First-principles data

| compound | symmetry | theory | theoretical smallest direct gap [eV] |
|---|---|---|---|
| Ge1 Si1 | P2$_{1}$ | HSE | 1.496 |